Compound & Symmetry & System & Theory & Remark & Result \\
\hline
HfIr3 & Pm-3m & (111) surface & PET-MAD, on structures that it relaxed and DFT didn't & on (111), next to Hf and Ir & Ea(N2(g) dissociative adsorption, MLIP//MLIP) 0.90 eV; ΔE‡(N2* dissociation, MLIP//MLIP) 1.85 eV; MLIP transition-state energy for N2 dissociation on MLIP-relaxed structures 0.90 eV; E_ads(dissociated N2, adjacent fragments, MLIP//MLIP) -0.16 eV \\
(114) Ni4SiB surface & No. 62 & - & PET-MAD, on structures that it relaxed and DFT didn't & on (114), next to B and Ni & Ea(N2(g) dissociative adsorption, MLIP//MLIP) 1.20 eV; ΔE‡(N2* dissociation, MLIP//MLIP) 1.91 eV; MLIP transition-state energy for N2 dissociation on MLIP-relaxed structures 1.20 eV; E_ads(dissociated N2, adjacent fragments, MLIP//MLIP) -0.45 eV \\
MnCo5Ga4 & R-3m & (11-20) surface & PET-MAD, on structures that it relaxed and DFT didn't & on (11−20), next to Co, Ga and Mn & Ea(N2(g) dissociative adsorption, MLIP//MLIP) 0.43 eV; ΔE‡(N2* dissociation, MLIP//MLIP) 1.32 eV; MLIP transition-state energy for N2 dissociation on MLIP-relaxed structures 0.43 eV \\